Computed values

When Zr at a Hf site in the (-111) twin boundary of the monoclinic HfO2 polymorph (most stable site, charge 0, one solute atom per 1.32 nm²) is calculated with DFT-r2SCAN, the shortest Zr-O distance from the solute is 2.09 Å, the Bader charge of the Zr solute is 2.67 e and the Voronoi volume of the Zr solute is 10.0 Å³.
We ran r2SCAN+rVV10 on the reaction Si-H* + SiH3(NiPr2) → Si-NiPr2* + SiH4 (ligand's swap with surface hydrogen) on Si(100)-(2×1), with one H on each dimer atom (1.18 nm² cell) and found that its Si-N distance at the transition state (a bond that the reaction forms) is 1.92 Å, its Si-H distance at the transition state (a bond that the reaction forms) is 1.63 Å, its Si-H distance at the transition state (a bond that the reaction breaks) is 1.96 Å and its Si-N distance at the transition state (a bond that the reaction breaks) is 2.02 Å.
We ran r2SCAN+rVV10 on tetragonal (P4mm) PbZr0.5Ti0.5O3(001) sandwiched between short-circuited Cr(001) electrodes (17 cation planes thick, ending in PbO, ordered alloy, bcc Cr strained to fit the film, abrupt single-domain model, at the interface that the polarization points away from) (remark: not checked against measurements) and found that its distance from the film's outermost cations to the electrode's first plane is 2.47 Å, its buckling of the electrode's first plane is 0.41 Å, its Bader charge of the nearer half of the electrode is 3.06 e/nm², its mean Bader charge of the film's outermost O is -1.16 e and its greatest height of the film's O beyond its outermost cations is 0.59 Å.
We ran harmonic transition-state theory on optB88-vdW//rev-vdW-DF2 on the splitting of surface-bound Ta(CH3)(NH2)Cl2 into surface-bound Ta(CH3)Cl2 and NH2 on the nitrogen-terminated (10-11) face of the epsilon phase of TaN (remark: the same calculation in rev-vdW-DF2 missed its lab check on barriers) and found that its log10 of the forward rate constant in s⁻¹ (200 °C) is 6.0, its log10 of the forward rate constant in s⁻¹ (300 °C) is 7.4, its log10 of the forward rate constant in s⁻¹ (400 °C) is 8.4 and its log10 of the backward rate constant in s⁻¹ (300 °C, per site at unit coverages) is 1.3.